First-principles data

- Pb3SnSSe2Te (Pmm2): PET-OMat-S (machine-learned potential) (remark: doubtful: the cell and its end members may not have kept one structure) excess enthalpy over a mechanical mixture of Pmm2 Pb4SSe2Te and Pmm2 Sn4SSe2Te -0.390 meV atom⁻¹